First-principles data

MgZn2S2Se in P3m1
functional: PBEsol
effective mass of electrons: 0.16 m0